Calculated properties

Compound; Space group; Case; Method; d_min(Ti–X) in bulk, X = any neighboring atom, charge state +1 [Å]; Lowdin charge of Ti, bulk defect in charge state +1 [e]
GaN; P6_3mc; Ga-site Ti at an a-type TED, Burgers vector 1/3⟨11-20⟩, line along [0001], glide plane (1-100), core structure: 8 ring, one defect per 10.4 Å of line; r2SCAN meta-GGA; 1.93; 1.34